Computed values

r2SCAN run on monoclinic VP₄ (#12) finished: average DOS within approximately ±0.2 eV of the Fermi level = 0.383 states/eV per atom, directionally averaged bare plasma frequency = 3.788 eV, orientation-averaged ρλ product = 17.24 10⁻¹⁶ Ω m²
PBEsol run on Zr4GaSiC2 (P-6m2) finished: average DOS within approximately ±0.2 eV of the Fermi level = 0.349 states/eV per atom, VRH shear modulus G = 98.28 GPa, Hill-averaged Young's modulus = 241.5 GPa, single-crystal elastic constant C11 = 277.1 GPa, single-crystal elastic constant C12 = 79.91 GPa, single-crystal elastic constant C13 = 90.98 GPa
r2SCAN+SOC run on hexagonal BaAuSn (#194), biaxial ε_∥ = +0.75%, (112̄0) plane finished: average DOS within approximately ±0.2 eV of the Fermi level = 0.936 states/eV per atom, strain energy = 0.593 meV atom⁻¹, mean in-plane stress (negative in compression) = 0.412 GPa
PBEsol+U run on rhombohedral BaNi₃ (#166) finished: average DOS within approximately ±0.2 eV of the Fermi level = 0.930 states/eV per atom, average Fermi velocity = 2.714 10⁵ m/s
AM05 run on Pb2Fe2OS2F2 (I4/mmm), at 6 GPa finished: average DOS within approximately ±0.2 eV of the Fermi level = 0.522 states/eV per atom, electron spin polarization in an energy window around E_F = -41.60 %, highest spin magnetic moment among all atomic sites = 3.178 μ_B
r2SCAN+SOC run on ZrTiSb2 (R-3m) finished: average DOS within approximately ±0.2 eV of the Fermi level = 0.837 states/eV per atom, average Fermi velocity = 3.468 10⁵ m/s
PBEsol run on VRh2Ag (Ama2) finished: average DOS within approximately ±0.2 eV of the Fermi level = 0.636 states/eV per atom, VRH shear modulus G = 84.29 GPa, Hill-averaged Young's modulus = 224.6 GPa, Poisson's ratio (Voigt–Reuss–Hill average) = 0.333, polycrystalline longitudinal sound velocity = 5.567 km/s, polycrystalline transverse sound velocity = 2.789 km/s
mBEEF run on monoclinic IrSnTe₄ (#12), under uniaxial strain of +4.5% in the [001] direction finished: average DOS within approximately ±0.2 eV of the Fermi level = 0.444 states/eV per atom
PBEsol run on orthorhombic CuAl₇ (#47), fixed AgAl₇ cell finished: average DOS within approximately ±0.2 eV of the Fermi level = 0.401 states/eV per atom
r2SCAN+SOC run on trigonal Zr₃C₂ (#164) finished: average DOS within approximately ±0.2 eV of the Fermi level = 0.496 states/eV per atom
rev-vdW-DF2 run on Cu3Au-type Pt₃Sn, biaxial ε_∥ = -2%, (001) plane finished: average DOS within approximately ±0.2 eV of the Fermi level = 0.303 states/eV per atom, average Fermi velocity = 3.172 10⁵ m/s, strain energy = 10.03 meV atom⁻¹, mean in-plane stress (negative in compression) = -5.126 GPa
LDA run on orthorhombic Co₃Ga₂Ge (#65) finished: average DOS within approximately ±0.2 eV of the Fermi level = 0.512 states/eV per atom, electron spin polarization in an energy window around E_F = 31.14 %, highest spin magnetic moment among all atomic sites = 0.500 μ_B
r2SCAN-L run on L12 TiRh₃ finished: average DOS within approximately ±0.2 eV of the Fermi level = 0.934 states/eV per atom, average Fermi velocity = 4.008 10⁵ m/s
LDA run on MgZrCo (Cmcm), at 9 GPa finished: average DOS within approximately ±0.2 eV of the Fermi level = 0.606 states/eV per atom
BEEF-vdW run on cubic RuAu₃ (#221), fixed RuPt₃ cell finished: average DOS within approximately ±0.2 eV of the Fermi level = 1.282 states/eV per atom, average Fermi velocity = 2.640 10⁵ m/s
r2SCAN+rVV10 run on ZrHfZn4 (F-43m), on the lattice of ZrTiZn4 finished: average DOS within approximately ±0.2 eV of the Fermi level = 1.129 states/eV per atom
HSE06 run on tetragonal MoAu₆Zn (#123) finished: average DOS within approximately ±0.2 eV of the Fermi level = 0.319 states/eV per atom, electron spin polarization in an energy window around E_F = -34.99 %, highest spin magnetic moment among all atomic sites = 3.159 μ_B
r2SCAN+rVV10 run on Ta5Fe (P4/mmm), +1.2% biaxial strain in the (100) plane finished: average DOS within approximately ±0.2 eV of the Fermi level = 0.849 states/eV per atom, electron spin polarization in an energy window around E_F = 5.76 %, highest spin magnetic moment among all atomic sites = 1.702 μ_B, strain energy = 4.153 meV atom⁻¹, mean in-plane stress (negative in compression) = 3.195 GPa
HSE06 run on tetragonal BaRh₂Ge₂ (#139) finished: average DOS within approximately ±0.2 eV of the Fermi level = 0.200 states/eV per atom
r2SCAN+rVV10 run on tetragonal Nb₃Au₂ (#139), biaxial ε_∥ = +1.2%, (001) plane finished: average DOS within approximately ±0.2 eV of the Fermi level = 0.640 states/eV per atom
r2SCAN-L run on TaCuAg (P4/nmm) finished: average DOS within approximately ±0.2 eV of the Fermi level = 0.464 states/eV per atom
r2SCAN run on cubic TaMo₃ (#225) finished: average DOS within approximately ±0.2 eV of the Fermi level = 0.469 states/eV per atom, average Fermi velocity = 7.221 10⁵ m/s, directionally averaged bare plasma frequency = 7.434 eV, orientation-averaged ρλ product = 7.442 10⁻¹⁶ Ω m²
rMS-RPBEl run on monoclinic HfNbMo₂N₄ (#10) finished: average DOS within approximately ±0.2 eV of the Fermi level = 0.402 states/eV per atom
PBEsol+SOC run on Nd2PtPdP2 (P-6m2), on the lattice of La2PtPdP2 finished: average DOS within approximately ±0.2 eV of the Fermi level = 2.864 states/eV per atom, highest spin magnetic moment among all atomic sites = 3.010 μ_B, largest single-atom μ_orb (magnitude) = 2.281 μ_B
HSE06 run on hexagonal TaRu₅ (#189) finished: average DOS within approximately ±0.2 eV of the Fermi level = 0.779 states/eV per atom
HSE12s run on orthorhombic MoIr₅ (#65), 8 GPa finished: average DOS within approximately ±0.2 eV of the Fermi level = 0.477 states/eV per atom
mBEEF run on orthorhombic PtSi (#62), (100) biaxial strain, ε_∥ = +3%, ε_⊥ = 0 finished: average DOS within approximately ±0.2 eV of the Fermi level = 0.243 states/eV per atom, strain energy = 34.99 meV atom⁻¹, mean in-plane stress (negative in compression) = 11.75 GPa
PBEsol run on orthorhombic V₅Pt (#65) finished: average DOS within approximately ±0.2 eV of the Fermi level = 0.851 states/eV per atom, VRH shear modulus G = 80.90 GPa, Hill-averaged Young's modulus = 216.6 GPa, Poisson's ratio (Voigt–Reuss–Hill average) = 0.339, polycrystalline longitudinal sound velocity = 5.927 km/s, polycrystalline transverse sound velocity = 2.928 km/s
optPBE-vdW run on hexagonal TaRh₂ (#194) finished: average DOS within approximately ±0.2 eV of the Fermi level = 0.902 states/eV per atom
rSCAN run on monoclinic HfNbTa₂C₄ (#10) finished: average DOS within approximately ±0.2 eV of the Fermi level = 0.311 states/eV per atom
PBEsol run on tetragonal InGaTe₂ (#123), 3 GPa finished: average DOS within approximately ±0.2 eV of the Fermi level = 0.428 states/eV per atom, directionally averaged bare plasma frequency = 6.403 eV, basal-plane Drude plasma energy ħω_p = 6.321 eV, ħω_p,c = 6.563 eV, orientation-averaged ρλ product = 12.51 10⁻¹⁶ Ω m², in-plane ρ_0 × λ (⊥ c) = 12.75 10⁻¹⁶ Ω m²
r2SCAN+rVV10 run on trigonal Zr₃SSeTe₄ (#156) finished: average DOS within approximately ±0.2 eV of the Fermi level = 0.151 states/eV per atom